Simulation summary

crystal & symmetry & case & theory & remark & result \\
\hline
the gas-phase dissociative ionization e⁻ + C2HCl3 → CCl2CCl + H⁺ + 2 e⁻ & - & parent molecule: trichloroethylene & CCSD(T)//ωB97X-D3(BJ) & - & 0 K thermochemical limit for the reaction 18.32 eV \\
amorphous Ga-Zn oxide (Ga:Zn = 1:5) & - & H atom (neighbours Zn at 1.78 Å (which has 3 O), Zn at 1.83 Å (3 O), Zn at 1.93 Å (3 O); nearest O at 2.91 and 2.98 Å) at an O vacancy holding one H (charge +1; as H on metal; the missing O was bonded to 4 Zn; nearest metals Zn at 1.8 Å, Zn at 1.9 Å, Zn at 1.9 Å, Zn at 2.7 Å and Ga at 3.8 Å) & LAK on r²SCAN geometries & such values missed their lab check, which had only other elements; a learned potential made the glass & ²H quadrupole coupling C_Q (eQV_zz/h) -0.037 MHz; η (EFG) 0.25 \\
gas-phase reaction e + BFBr₂ → BBr₂ + F⁺ + 2e & - & - & PBE0-D3(BJ)//ωB97X-D3(BJ) & not checked against measurements & 0 K thermochemical limit for the reaction 24.27 eV \\
monoclinic (P21/c) HfO2 with Ni on 6.25% of the cation sites and compensating vacancies on 3.12% of the O sites & - & stress-free, one quasi-random Hf30Ni2O62 cell & r²SCAN+rVV10 & - & lattice parameter β of the monoclinic cell 99.5 deg; unit-cell volume per cation site 34.16 Å³; total magnetization of the cell, spin only, initialized ferromagnetically 4 Bohr magnetons \\
amorphous In-Ga-Zn oxide (In:Ga:Zn = 3:1:1) & - & O atom (bonded to 3 In and 1 Zn; 3.73 Å from the defect) at an O vacancy (charge +2; the missing O was bonded to 1 In and 3 Zn; nearest metals Zn at 2.2 Å, Zn at 2.6 Å, In at 2.7 Å, Zn at 2.7 Å and Zn at 3.3 Å) & DFT-r2SCAN & such values missed their lab check; a learned potential made the glass & ¹⁷O quadrupole coupling C_Q (eQV_zz/h) 2.83 MHz; η (EFG) 0.51 \\
*W(CO) → *W + *CO on W(110) & - & - & RPBE//rev-vdW-DF2 & this method puts whole depositions too far uphill & reaction energy with each species adsorbed separately 0.14 eV \\
a-InGaZnO₄ obtained at a quenching rate of 270 K ps⁻¹ & - & O atom (of a hydroxyl; neighbours Zn at 2.15 Å (which has 3 O), In at 2.18 Å (6 O), In at 2.37 Å (5 O); H at 0.977 Å; 0.98 Å from the defect) at interstitial H (charge -1; as a hydroxyl; nearest metals Ga at 2.4 Å, In at 2.5 Å, Zn at 2.5 Å, In at 2.8 Å and In at 2.8 Å) & r²SCAN ΔSCF & a learned potential made the glass; metals trap two of the electrons, and in HSE06 such forms are almost never as stable as charge +1; includes a lasting rearrangement of the glass; without the cell's charged background, about 0.2 eV higher per unit of positive charge & O 1s chemical shift in binding energy, referenced to the average of all O sites in the defect-free film 0.96 eV \\
gaseous MoI3 & - & name: molybdenum triiodide & ωB97M-V//ωB97X-D3(BJ) & - & lowest-energy spin multiplicity 4 \\
Ru-site Ta in amorphous Ru₃₇Ta₃₇N₂₆ & - & mean over sites & PBEsol on r²SCAN geometries & not checked against measurements; a learned potential made the glass; some hops differ from the host atom's; only 2 sites gave a value; sites were chosen for an easy hop of the host's atom & dopant–vacancy pair binding energy, adjacent Ru vacancy, positive if attractive 0.16 eV \\
Rh & Fm-3m & free-standing (111) nanofilm (thickness 0.66 nm), 3 atomic layers, with 8 Cl atoms/nm² adsorbed in an ordered layer on the top face & RPBE on rescaled r²SCAN geometries & this method missed its lab check on elements' work functions & average work function of the top and bottom surfaces 4.99 eV \\
the reaction iPr-amd* → CH3CH(CH2)NC(CH3)NCH(CH3)CH3* + H* on Al-terminated θ-CuAl2(001) & - & iPr-amd: N,N'-diisopropylacetamidinate & r²SCAN+rVV10//rev-vdW-DF2 & not checked against measurements & reaction energy with each species adsorbed separately 0.30 eV \\
reaction Co(iPr-amd)2* + H* → Co(iPr-amd)* + HiPr-amd* on Al/Co-terminated CoAl(110) & - & HiPr-amd: N,N'-diisopropylacetamidine, iPr-amd: N,N'-diisopropylacetamidinate & harmonic transition-state theory on rev-vdW-DF2 & this method missed its lab check on barriers; the program warned about an electronic state & base-10 logarithm of the per-site forward rate constant in s⁻¹ at 200 °C and unit coverages -10.9; base-10 logarithm of the per-site forward rate constant in s⁻¹ at 300 °C and unit coverages -7.0; base-10 logarithm of the per-site forward rate constant in s⁻¹ at 400 °C and unit coverages -4.3; lg(k_rev/s⁻¹) at 300 °C, site-normalised, unit coverages -10.2 \\
amorphous Ga-Zn oxide (Ga:Zn = 5:1) & - & O atom (bonded to 3 Ga; 3.25 Å from the defect) at an O vacancy holding two H (charge +2; as one H on metal and a hydroxyl; the missing O was bonded to 2 Ga and 2 Zn; nearest metals Ga at 1.8 Å, Zn at 2.2 Å, Ga at 2.3 Å, Zn at 2.5 Å and Ga at 3.2 Å) & LAK on r²SCAN geometries & such values missed their lab check; a learned potential made the glass & ¹⁷O quadrupole coupling C_Q (eQV_zz/h) 5.69 MHz \\
alpha-cristobalite SiO₂ (101) surface carrying 4.9 × 10¹⁴ single silanols/cm² & - & band of the Zr-Cl stretch of Cl bonded to Zr (mixed with the skeletal bend at Hf bonded to five O; one mode per cell) at the reacting site after the step Hf-O-H* + ZrCl4 → Hf-O-ZrCl3* + HCl (earlier: HfCl4 binds at O-H and loses Cl as HCl, then H2O replaces the grafted group's Cl with OH, releasing HCl (three times)), 1.6 nm² cell & r²SCAN+rVV10 & not checked against measurements; the product may have lower forms; less sure, as it couples to atoms that were held & infrared intensity per cell for polarization perpendicular to the surface 1.1 km/mol \\
the gas-phase dissociative ionization e⁻ + W(tBu)Cl5 → W(tBu)Cl4 + Cl⁺ + 2 e⁻ & - & - & B2GP-PLYP-D3(BJ)//ωB97X-D3(BJ) & not checked against measurements & 0 K thermochemical limit for the reaction 14.97 eV \\
gas-phase dissociative ionization e⁻ + BCl3(OMe2) → BCl3⁺ + Me2O + 2 e⁻ & - & - & PBE0-D3(BJ)//ωB97X-D3(BJ) & not checked against measurements & 0 K thermochemical limit for the reaction 11.71 eV \\